DFT results

Q: What does RPBE//rev-vdW-DF2 give for adsorbed CH3CH(CH3)NC(CH3)(O)NC(CH3)CH3 on Co(0001) (remark: the same calculation in rev-vdW-DF2 missed its lab check)?
A: The formation energy referenced to gas-phase CH4, NH3, H2O and H2 is 10.79 eV.

Q: What does r²SCAN ΔSCF on r²SCAN+rVV10 geometries give for a B atom (bonded to 3 H, and to 2 Ni and Al of the surface) of intact adsorbed BH3 on clean NiAl(110) surface (coverage 1.08 × 10¹⁴ cm⁻²) (remark: not checked against measurements)?
A: The B 1s CLS relative to B coordinated to 3 H in an isolated BH3 molecule, with the pre-adsorption surface work function added is -4.99 eV, the initial-state (IS) shift of the B 1s core-electron binding energy from that of B attached to 3 H in gaseous BH3, corrected by adding the adsorbate-free surface's work function is -0.06 eV and the final-state (FS) term of the B 1s CLS (ref. B bound to 3 H in BH3 gas, adsorbate-free surface WF added) is -4.93 eV.

Q: What does r²SCAN+rVV10 give for the reaction Hf* + 4 F* + SiCl4(g) → HfF3Cl(g) + SiFCl3(g) at the added Hf atom (originally bonded to 6 F) on HfF4(100) with one added HfF4 unit (1.52 nm² cell) (remark: this method missed its lab check on which materials etch)?
A: The energy change of the overall reaction per etched atom is 1.75 eV.

Task: estimate the HSE06 ΔSCF on r²SCAN geometries result for an In atom (with a share of the trapped electrons; neighbours O at 2.11, 2.16, 2.16, 2.25 and 2.27 Å; nearest metal In at 2.82 Å; 3.74 Å from the defect) at an O vacancy holding one H (charge -1; as H on metal; the missing O was bonded to 1 In and 3 Zn; nearest metals Zn at 1.8 Å, Zn at 2.1 Å, In at 2.2 Å, Zn at 2.4 Å and Zn at 3.3 Å) in amorphous In-Zn-O with In:Zn = 1:1 (remark: not checked against measurements; a learned potential made the glass; it may ionize in a larger cell; metals trap two of the electrons, and in HSE06 such forms are almost never as stable as charge +1; without the cell's charged background, about 0.2 eV higher per unit of positive charge).
Answer: In 3d core-level shift (CLS) from the mean In binding energy in the pristine film -0.59 eV

Q: What does PBE0-D3(BJ)//ωB97X-D3(BJ) give for the gas-phase ligand exchange MoO2Cl2 + Zn(C2H5)2 → MoO2(C2H5)Cl + Zn(C2H5)Cl (remark: not checked against measurements)?
A: The heat of reaction ΔH at 298 K is -54.7 kJ mol⁻¹.

Q: What does r²SCAN on HSE06 geometries give for C on Al's site in α-Al2O3 (R-3c) (charge +3, spin 1, about C1 symmetry, nucleus: Al with 6 O at 1.84 to 2.03 Å, 2.0 Å from the atom with the most spin)?
A: The ²⁷Al quadrupolar coupling constant is 4.75 MHz and the net unpaired spin inside the atomic Voronoi polyhedron is -0.011 electrons.

Task: estimate the ωB97M-V/SMD//B3LYP-D4 result for the solution-phase Si-Si bond oxidation of Si(SiH3)2(OH)-SiH3 (Si cluster model, oxidizer: H2O2, solvent: water) (explicit solvation by 6 extra H2O, etchant conc. 1 M, nonconcerted oxidation, alternate mechanism to the lowest found) (remark: this method missed its lab check).
Answer: effective activation Gibbs energy at 25 °C (maximum rise above the lowest preceding minimum, reactants included) 94.3 kJ mol⁻¹

Q: What does rev-vdW-DF2 give for AlCl2I adsorbed on Al-terminated γ-TiAl(110) (remark: this method missed its lab check on binding energies; some starts fell apart, so it may be short-lived)?
A: The adsorption Gibbs free energy ΔG_ads(T, p) at T = 200 °C and p = 10 Pa, harmonic approximation is -0.77 eV, the adsorption Gibbs free energy ΔG_ads(T, p) at T = 300 °C and p = 10 Pa, harmonic approximation is -0.50 eV and the adsorption Gibbs free energy ΔG_ads(T, p) at T = 400 °C and p = 10 Pa, harmonic approximation is -0.24 eV.

Task: estimate the RPBE on r²SCAN+rVV10 geometries result for a short-circuited Pt(111)/wurtzite Al0.67Sc0.33N(0001)/Pt(111) capacitor (sharp-interface monodomain model, 16 cation planes, ordered supercell with zigzag minority-cation chains, Pt (fcc, Fm-3m) strained to the film's in-plane cell) (remark: the same calculation in HSE06 missed its lab check).
Answer: electron Schottky barrier height with polarization pointing away from the interface 1.65 eV, electron barrier Φe at the interface with positive bound polarization charge 1.96 eV, Φp (P pointing away from the interface) 1.32 eV and EF − EV at the interface that the polarisation points towards 1.01 eV

Task: estimate the ωB97X-D3(BJ) result for the gas-phase insertion MoOCl4 + SiCl2 → MoO(SiCl3)Cl3.
Answer: Mo Hirshfeld charge (product) 0.70 e and Si Hirshfeld charge (product) 0.20 e

Task: estimate the RPBE//rev-vdW-DF2 result for MoOCl3 (P21/c) (remark: not checked against measurements; has imaginary modes; open d shells are described poorly without a U).
Answer: formation enthalpy at 298 K in the harmonic approximation, referenced to solid Mo, O2 gas at 1 bar and Cl2 gas at 1 bar -1.093 eV atom⁻¹

Q: What does HSE give for interstitial H near the interface of amorphous HfO2 on amorphous InGaZn4O7 (4.7 Å into the amorphous HfO2 from interface 1, bonded to 1 O at charge +1, bonded to 3 Hf at charge -1) (remark: one site in one model; one charge is only metastable; this method missed its lab check; includes rebonding)?
A: The mass-weighted atomic displacement on charge capture or emission, ΔQ (+1/-1) is 15.9 amu^½ Å.

Task: estimate the optB88-vdW//rev-vdW-DF2 result for the elementary step Si2H6* → SiH3SiH2* + H* on Cl-covered Rh(111) with 6.0 preadsorbed Cl atoms per nm² (lateral cell area: 1.01 nm²) (remark: not checked against measurements; it may split as it lands; a bond is so stretched that an adsorbate may be little more than its pieces; an adsorbed state may be short-lived).
Answer: reaction energy relative to isolated adsorbed species, without coadsorbate interactions -2.55 eV

Q: What does one-shot HSE06 on r²SCAN+rVV10 orbitals and geometries give for a substrate-free SnO2 film (tetragonal rutile, P42/mnm) with (101) orientation and 5 layers of cations (uncovered surfaces) (remark: not checked against measurements; the k-mesh can miss a band edge)?
A: The average ionization potential of the two surfaces is 8.39 eV.

Task: estimate the r²SCAN ΔSCF on r²SCAN+rVV10 geometries result for a Ti atom (bonded to 4 Cl, and to Co and 2 Si of the surface) of intact adsorbed TiCl4 on Si-terminated bare CoSi2(111) surface (outermost trilayer Si-Co-Si) (coverage 0.91 × 10¹⁴ cm⁻²) (remark: its lab check passed, but had no case like this; its calibration, in a metal, may not carry over; at best metastable, as a reacted form is lower; less sure for a transition metal in a compound).
Answer: titanium 2p3/2 electron binding energy below the Fermi level after calibration against a single experimental peak 455.33 eV

Task: estimate the PBE0-D3(BJ) on r²SCAN+rVV10 geometries result for one Kr atom in phosphosilicate glass (PSG) with P:Si = 1:8 (Si32P4O74 model) (one amorphous cell, at its Si9P1O10 ring bottleneck, nearest atom 2.29 Å from the center in the gas-free matrix, minimum penetrant–matrix distance Kr–O 2.78 Å) (remark: not checked against measurements; the glass is a bond-switching model).
Answer: percolation barrier for permeation through the glass, measured from the free gas 1.52 eV and diffusion barrier (highest point on the lowest-barrier path through the glass, relative to the lowest-energy site) 1.47 eV